Calculated properties

Formula, System, Functional, Remark, ¹⁷O C_Q [MHz]
"InGaZnO4 (amorphous, low density, 5.24 g/cm³)", "O atom (bonded to 2 In, 1 Ga and 1 Zn; 2.84 Å from the defect) at interstitial H (charge +1; as a hydroxyl; nearest metals Zn at 2.5 Å, Zn at 2.5 Å, In at 2.8 Å, In at 2.8 Å and Ga at 2.9 Å)", LAK on r2SCAN geometries, such values missed their lab check; a learned potential made the glass; includes a lasting rearrangement of the glass, 2.02